Calculated properties

In2MoO6 [P4_2/mnm, tetragonal]; HSE06; lattice thermal conductivity (LTC) along the highest-LTC direction, HSE06-BTE, 300 K: 5.98 W/m·K
orthorhombic Ba2In2O5, temperature: 300; HSE06; lattice thermal conductivity (LTC) along the highest-LTC direction, HSE06-BTE, 300 K: 2.68 W/m·K; isotopically pure mean κL at 300 K (HSE06, BTE): 2.54 W/m·K; four-phonon scattering fraction for heat-carrying phonons at 300 K (BTE, HSE06): 10.0 %; thermal-conductivity-weighted median phonon mean free path at 300 K from HSE06 BTE calculations: 39.7 nm; HSE06 lattice thermal conductivity in the a direction at 300 K from the phonon BTE: 2.49 W/m·K; lattice thermal conductivity κb at 300 K from HSE06 BTE calculations: 2.46 W/m·K